Calculated properties

Compound; Space group; Case; measured; Method; Remark; θ_D^el [K]
Ba₂UNiO₆; #225; -; -; GGA-PBEsol; -; 368.1
Ga4AlSb5; Cm; -; -; PET-MAD-S 1.6 (machine-learned potential); -; 247.5
LaInHgTe₃; #63; -; -; BEEF-vdW; -; 113.8
RuPd3Ni2Si3; Amm2; -; -; r²SCAN; -; 373.4
Li₃MgRu₄Zn₄; #8; -; -; GGA-PBEsol; -; 321.7
Zn₅In₂S₈; #119; -; -; GGA-PBEsol; -; 305.8
TiV₂Ga₃; #65; -; -; GGA-PBEsol; -; 455.7
RbLaSe2; R-3m; -; -; PBEsol+D3; -; 215.3
La₃Au₂Sn₄; #12; -; -; r²SCAN; -; 214.8
VRe2; Fd-3m; on the lattice of VMn2; -; GGA-PBEsol; doubtful; 440.4
Rb₂CdPb; #63; on the lattice of Cs2CdPb; -; r²SCAN; -; 91.36
V₄WCr₃N₄; #38; -; -; GGA-PBEsol; -; 700.4
Rb₂NaZnF₆; #139; on the lattice of K2NaZnF6; -; r²SCAN; -; 351.8
CsKZn2As2; P-3m1; -; -; GGA-PBEsol; -; 247.8
HfSeBr₂; #160; -; -; GGA-PBEsol; doubtful: it relaxed to a cell whose proportions differ from the given one's by over 8%; 129.7
Ga₃AlNP₃; #38; -; -; GFN1-xTB (tight binding); -; 395.0
NbMo₆; #69; -; -; GGA-PBEsol; -; 449.3
cobalt monoboride (CoB); #62; -; Debye temperature = 696 K (calorimetric, low-temperature specific heat); r²SCAN; -; 781.5
In₄P₂AsSb; #25; -; -; PET-OMat-S (machine-learned potential); -; 241.9
Ca₂Se₃; #2; -; -; r²SCAN; -; 250.5
ScPt₂Ga; #63; -; -; GGA-PBEsol; -; 267.9
SmPdGe; #63; -; -; PET-OMat-S (machine-learned potential); -; 241.6
Ir2Rh4Al3Cd3; Pmmm; -; -; GGA-PBEsol; -; 376.5
AuAg; #166; -; -; PET-OMat-S (machine-learned potential); -; 147.7